crystal; space group; case; functional; remark; result
reaction NH2* + NH* → NH3* + N* on N-terminated ε-TaN(10-11); -; -; optB88-vdW//rev-vdW-DF2; the same calculation in rev-vdW-DF2 missed its lab check; E_act vs. separately adsorbed reactants 1.48 eV
ferroelectric lithium niobate; -; chromium on the niobium site, μi = μi(pure element) for every species; HSE06; "a hybrid suits this metal reservoir poorly; not checked against measurements"; "defect formation enthalpy with the Fermi energy at midgap 4.41 eV; energetically most favorable charge state, Fermi level halfway between VBM and CBM -2 e; ΔEf(q = +1) with the Fermi energy at the VBM 3.43 eV; ΔEf(q = 0) with the Fermi energy at the VBM 5.30 eV; ΔEf(q = -1) with the Fermi energy at the VBM 7.37 eV; ΔEf(q = -2) with the Fermi energy at the VBM 9.64 eV"
WCl5 adsorbed on bare Ru(0001); -; coverage 0.99 per nm², intact; vdW-DF2; at best metastable, as a reacted form is lower in r2SCAN+rVV10; shortest W-Ru bond length between adsorbate and surface 2.55 Å
Br in place of one Al atom in the top plane of the Al/Ru-terminated RuAl(110) surface; -; Br relaxes off the site; rev-vdW-DF2; -; "h_Br above the clean-surface top atomic plane 1.33 Å; deviation of the bromine atom from the regular lattice position 1.38 Å; Br–Ru NN distance 2.58 Å; Br Bader charge -0.37 e; largest atomic displacement in the host lattice 0.20 Å"
gas-phase reaction Ti(iBu)(NMe2)3 → TiH(NMe2)3 + Me2C=CH2; -; -; CCSD(T)//PBE0-D3(BJ); not checked against measurements; enthalpy of reaction at 298 K 105.8 kJ/mol
amorphous TiO2 with 4.1 OH per nm², carrying the product of Mo(CO)6 → Mo(CO)5* + CO; -; reaction Mo(CO)5* + H2 → Mo(CO)4(H2)* + CO, 1.46 nm² cell; HSE06-D3(BJ)//r2SCAN+rVV10; "not checked against measurements; one patch of a glass that a learned potential made"; "energy change of reaction from isolated reactants to adsorbed products 0.63 eV; net reaction energy with reactants and products at infinite separation 0.83 eV; product desorption energy 0.20 eV"
aqueous cleavage of the Hf-N bond of Hf(NH2)3-NHHf(NH2)3 (a cluster model of a nitrogen-rich nitride of Hf) by HF with H3O⁺; -; 3 additional explicit water molecules, 1 M preassociated etchant, incoming ligand binds to the metal first; r2SCAN-D4/SMD//B3LYP-D4; "this method missed its lab check; the change with temperature is unreliable; the metal has fewer neighbors than in many solids, so may react far more easily than its film; the metal may hold too few waters; ωB97M-V's barriers on metals are below measured ones; forms with a further bridge, which can be much lower, were left out"; common logarithm of the transition-state theory (TST) rate per bond per second with 1 molar pre-associated etchant at 80 °C 7.3
amorphous indium gallium oxide with an atomic In:Ga ratio of 1:1; -; "In atom (bonded to 5 O; 3.52 Å from the defect) at an O vacancy (charge +2; the missing O was bonded to 1 In and 3 Ga; nearest metals In at 2.0 Å, Ga at 2.3 Å, Ga at 2.5 Å, Ga at 2.6 Å and Ga at 2.9 Å)"; HSE06 on r2SCAN geometries; "such values missed their lab check, which had only other elements; a learned potential made the glass"; quadrupole coupling constant C_Q of ¹¹⁵In -277 MHz
Si vacancy with added 2 H near the interface of SiO2 on 4H-SiC(11-20); -; site 2.3 Å into 4H-SiC from slab interface 1; HISS; "one site in one model; shallow levels aren't counted; a broken-symmetry spin state"; "favoured charge state with the Fermi energy at the 4H-SiC VBM 0.00 e; stable charge state at the CBM of 4H-SiC -2 e"
wurtzite zinc oxide; -; oxygen divacancy, charge +1, spin 1/2, about C1 symmetry, nucleus: Zn with 3 O at 1.93 to 1.94 Å, 3.35 Å from the atom with the most spin; r2SCAN on HSE06 geometries; this charge is never the stable one; "eQV_zz/h (⁶⁷Zn) 44.0 MHz; integrated spin magnetization in the atom's Voronoi volume 0.149 electrons"
amorphous InGaZnO4 of low density (5.24 g/cm³); -; O atom (bonded to 1 Ga and 3 Zn at 1.90 to 2.02 Å), defect-free, quenched sample 5; r2SCAN with semicore states; "such values missed their lab check; a learned potential made the glass"; electric quadrupole coupling constant C_Q of the O-17 nucleus 2.35 MHz
hydroxylated α-cristobalite SiO2(101) (single silanols, 4.9 OH/nm²); -; "band of the twist of CH2 bonded to two C (mixed with the wag of CH2 bonded to C and Si; one mode per cell) at the reacting site after the step O-H* + Si(nPr)(OMe)3 → O-Si(nPr)(OMe)2* + MeOH, 1.6 nm² surface cell"; r2SCAN+rVV10; "such values missed their lab check in r2SCAN+rVV10; the product may have lower forms"; vibrational frequency in the harmonic approximation 1321 1/cm
amorphous HfO2 with 6.7 OH/nm²; -; "reaction C3H7Cl2OSi* + H* → C3H8Cl2OSi at a full inhibitor layer of trichloro(propyl)silane (bound by Si(nPr)Cl3 + H* → SiC3H7Cl2* + HCl; 2.5 per nm²), surface cell area 1.19 nm²"; rev-vdW-DF2//r2SCAN+rVV10; "r2SCAN+rVV10 missed its lab check on layers' densities and losses; one patch of a glass that a learned potential made"; "energy barrier to reaction 1.08 eV; reaction energy to the adsorbed products 1.03 eV; reaction energy after desorption of the gaseous product 2.35 eV; product desorption energy 1.32 eV"
(2×1)-reconstructed Si(100) carrying one H on every dimer atom; -; "etch step (*Si)SiF3 + HF(g) + HF(g) → *SiH + HF(g) + SiF4(g) (HF breaking the last Si-Si back bond, with a second HF as the proton's relay; once the site has reacted with 2 HF), 1.18 nm² supercell"; HSE06-D3(BJ)//r2SCAN+rVV10; r2SCAN+rVV10 missed its lab check on barriers; "E(TS) − E(adsorbed state) 1.82 eV; ETS relative to the separated reactants 1.20 eV; ETS − E_intermediate for the reverse step 2.97 eV"
amorphous Si3N4, surface groups: 4.3 NH2/nm² + 4.3 NH/nm²; -; "reaction Mo(cht)(CO)3 → Mo(cht)(CO)2* + CO (Mo(cht)(CO)3 = tricarbonyl(cycloheptatriene)molybdenum) at a full inhibitor layer of acetic acid (bound by AcOH + NH2* → C2H3O2* + NH3; 4.3 per nm²), less one molecule per cell,, supercell area 1.16 nm², p_gas = 10 Pa"; transition-state theory on r2SCAN+rVV10; "not checked against measurements; its edge-sharing tetrahedra may be unusually reactive; one patch of a glass that a learned potential made; the slab has a lower form; with estimated vibrations"; "log10(ν / s⁻¹) of the reaction out of the adsorbed state at 250 °C 12.6; log10[k(250 °C)/s⁻¹] for the adsorbed precursor state reacting -3.4"
BN* + * → B* + N* on Al/Rh-terminated RhAl(110), with * a surface site; -; -; rev-vdW-DF2; not checked against measurements; ΔEr (each adsorbed species calculated separately) 0.94 eV
isolated neutral K–Se atom pair; -; head-on approach along the lowest potential curve found, at the stated c.m. energy; scalar-relativistic r2SCAN; not checked against measurements; "apsis of the collision at 1 eV 1.990 Å; apsis of the collision at 3 eV 1.864 Å; apsis of the collision at 10 eV 1.619 Å; apsis of the collision at 30 eV 1.335 Å; apsis of the collision at 100 eV 1.042 Å; apsis of the collision at 300 eV 0.774 Å"
gas-phase ion-pair dissociation e⁻ + CH2FCH2F → CH2FCHF⁺ + H⁻ + e⁻; -; parent molecule: 1,2-difluoroethane; ωB97M-V//ωB97X-D3(BJ); not checked against measurements; thermodynamic threshold energy at 0 K 11.82 eV
gas-phase DEA channel SnF(OH)2 + e⁻ → SnF(OH)⁻ + OH; -; -; ωB97M-V//ωB97X-D3(BJ); not checked against measurements; thermodynamic threshold energy at 0 K 0.89 eV
reaction of In(CH3)3 with HI to form In(CH3)2I and CH4 in the gas phase; -; -; transition-state theory with Eckart tunneling on PW6B95-D3(BJ)//ωB97X-D3(BJ); the same calculation in ωB97M-V missed its lab check on rates; "base-10 logarithm of the limiting high-pressure rate constant k∞ in cm³ molecule⁻¹ s⁻¹ at 100 °C -15.0; base-10 logarithm of the limiting high-pressure rate constant k∞ in cm³ molecule⁻¹ s⁻¹ at 200 °C -14.7; base-10 logarithm of the limiting high-pressure rate constant k∞ in cm³ molecule⁻¹ s⁻¹ at 300 °C -14.5; base-10 logarithm of the limiting high-pressure rate constant k∞ in cm³ molecule⁻¹ s⁻¹ at 400 °C -14.3"
pristine NiAl (110) facet; -; "C atom (bonded to 2 H and 2 C; one of 2 alike) of intact adsorbed BuSH, coverage 1.08 × 10¹⁴ cm⁻²"; r2SCAN on r2SCAN+rVV10 geometries; -; "initial-state Bader charge of C (no core hole) 0.04 e; initial-state C 1s CLS range over like atoms (max − min) 0.19 eV"
molybdenite (molybdenum disulfide); P63/mmc; hafnium on the molybdenum site; HSE06; -; "max. stable charge state q 0.00 e; lowest stable defect charge state -2 e"
O_i point defect near the interface of a-HfO2 on a-SiO2; -; a-SiO2, distance to interface 2 = 0.7 Å, q = 0: bonds to 1 Hf + 1 Si, q = -2: bonds to 2 Hf + 1 Si; r2SCAN; "one site in one model; a metastable level in HSE06; the defect moves or rebonds away from this site; its depth differs with its charge; the same calculation in HSE06 missed its lab check"; E(0/-1) − EV, with EV of amorphous HfO2 1.17 eV
tetragonal (P42/nmc) Hf0.5Zr0.5O2:Er with Er at a cation-site fraction of 18.8% and compensating V_O at an O-site fraction of 4.69%; -; zero stress, one Hf13Zr13Er6O61 special quasirandom structure (SQS); PBEsol; "not checked against measurements; the tetragonal cell is distorted, and is tetragonal only on average; nearer to cubic than to tetragonal"; "short lattice constant of the pseudocubic cell 5.112 Å; length of the middle pseudocubic axis 5.121 Å; longest edge of the pseudocubic cell 5.122 Å"